Simulation summary

Within r2SCAN meta-GGA, AgScO₂ (P6₃/mmc) is found to have a density of 5.57 g/cm³, an energy above competing phases of -31 meV/atom and a cohesive energy of 5.63 eV/atom.

Within r2SCAN meta-GGA, HfTa₃C₄ (Pm-3m) is found to have a density of 14.01 g/cm³, an energy above competing phases of 12 meV/atom, a cohesive energy of 8.37 eV/atom and a states at Fermi level of 0.27 per eV per atom.

Within r2SCAN meta-GGA, Ti₄GeSb₂ (I4/mcm) is found to have a density of 6.33 g/cm³, an energy above competing phases of 39 meV/atom, a cohesive energy of 4.57 eV/atom and a states at Fermi level of 0.77 per eV per atom.

Within r2SCAN meta-GGA, NiOsF₆ (R-3) is found to have a density of 6.18 g/cm³, an energy above competing phases of 4 meV/atom and a cohesive energy of 4.26 eV/atom.

Within r2SCAN meta-GGA, NiPdGe (P-62m) is found to have a density of 9.84 g/cm³, an energy above competing phases of 42 meV/atom, a cohesive energy of 4.61 eV/atom and a states at Fermi level of 0.26 per eV per atom. As measured, NiPdGe (PbFCl type, P4/nmm) has a density of 9.74 g/cm³ (X-ray density, X-ray diffraction).

Within r2SCAN+rVV10, rhombohedral GeSe is found to have a density of 5.49 g/cm³, an energy above competing phases of 54 meV/atom and a cohesive energy of 3.57 eV/atom. When GeSe (Pnma) is measured, the density is 5.6 g/cm³ and the cohesive energy is 642 kJ/mol, or 3.33 eV per atom (heats of formation).

Sr3Ni4As4 (Immm) was studied in r2SCAN meta-GGA, where its density equals 6.22 g/cm³, its energy above competing phases equals 42 meV/atom, its cohesive energy equals 4.00 eV/atom and its states at Fermi level equals 0.61 per eV per atom.

Within r2SCAN meta-GGA, BaCdO₂ (Pnma) is found to have a density of 6.91 g/cm³, an energy above competing phases of -23 meV/atom and a cohesive energy of 4.24 eV/atom.

Within r2SCAN+rVV10, NaBiO3 (Pnma) is found to have a density of 7.29 g/cm³, an energy above competing phases of 21 meV/atom and a cohesive energy of 3.75 eV/atom. In the lab, NaBiO3 (R-3) shows a density of 6.5 g/cm³ (given as relative density).

ZrOsSi (Pnma) was studied in r2SCAN meta-GGA, where its density equals 10.58 g/cm³, its energy above competing phases equals 5 meV/atom, its cohesive energy equals 7.07 eV/atom and its states at Fermi level equals 0.13 per eV per atom.

Rb₄CdBr₆ (R-3c) was studied in r2SCAN meta-GGA, where its density equals 3.82 g/cm³, its energy above competing phases equals -13 meV/atom and its cohesive energy equals 2.86 eV/atom.

Within r2SCAN meta-GGA, Sc₃AgS (Cmcm) is found to have a density of 4.43 g/cm³, an energy above competing phases of 20 meV/atom, a cohesive energy of 4.53 eV/atom and a states at Fermi level of 0.90 per eV per atom.

Within r2SCAN meta-GGA, Sr2Ca6Ir (Fm-3m) is found to have a density of 2.70 g/cm³, an energy above competing phases of 17 meV/atom, a cohesive energy of 2.72 eV/atom and a states at Fermi level of 0.82 per eV per atom.

Within r2SCAN meta-GGA, Sc₄GaS₃ (C2/m) is found to have a density of 3.87 g/cm³, an energy above competing phases of 39 meV/atom, a cohesive energy of 5.20 eV/atom and a states at Fermi level of 0.42 per eV per atom.

Within r2SCAN meta-GGA, SrIrGe₃ (I4mm) is found to have a density of 8.16 g/cm³, an energy above competing phases of -44 meV/atom, a cohesive energy of 4.69 eV/atom and a states at Fermi level of 0.32 per eV per atom.

Within r2SCAN+rVV10, SrCaZn3 (Cmcm) is found to have a density of 4.29 g/cm³, an energy above competing phases of 28 meV/atom, a cohesive energy of 2.07 eV/atom and a states at Fermi level of 0.72 per eV per atom.

Within r2SCAN meta-GGA, BaRhBi₂ (Cmcm) is found to have a density of 9.06 g/cm³, an energy above competing phases of -26 meV/atom, a cohesive energy of 3.66 eV/atom and a states at Fermi level of 0.46 per eV per atom.

Within r2SCAN+U, Sc₂MoO₆ (P321) is found to have a density of 4.47 g/cm³ and an energy above competing phases of 30 meV/atom.

Mg₂IrAl (P6₃/mmc) was studied in r2SCAN meta-GGA, where its density equals 6.39 g/cm³, its energy above competing phases equals -27 meV/atom, its cohesive energy equals 4.10 eV/atom and its states at Fermi level equals 0.58 per eV per atom.

CaEr2Fe4Ge4 (Immm) was studied in r2SCAN meta-GGA, where its density equals 7.61 g/cm³, its energy above competing phases equals 63 meV/atom and its states at Fermi level equals 0.43 per eV per atom.

Within r2SCAN+rVV10, Cd₂P₂Se₆ (R-3) is found to have a density of 5.09 g/cm³, an energy above competing phases of -88 meV/atom and a cohesive energy of 3.01 eV/atom. As measured, it has a density of 5.2 g/cm³ (rhombohedral, calculated from X-ray cell).

Pb₅Sb₈S₁₇ (C2/c) was studied in r2SCAN+rVV10, where its density equals 5.50 g/cm³, its energy above competing phases equals 0 meV/atom and its cohesive energy equals 3.45 eV/atom. As measured, it has a density of 5.55 g/cm³ (plagionite, calculated from X-ray cell).

Within r2SCAN meta-GGA, Lu4Zr3O12 (P-1) is found to have a density of 7.95 g/cm³, an energy above competing phases of -20 meV/atom and a cohesive energy of 7.39 eV/atom.

Na2MgSiO4 (Pc) was studied in r2SCAN meta-GGA, where its density equals 2.69 g/cm³, its energy above competing phases equals -8 meV/atom and its cohesive energy equals 5.15 eV/atom.